Calculated properties

With r2SCAN, we obtain for an yttrium atom occupying an indium lattice site (Y_In) in ordered In0.5Al0.5P in P-4m2 a minimum Y–P interatomic distance in charge state 0 of 2.68 Å and a distance of the Y atom from the lattice site, charge 0 of 0.02 Å.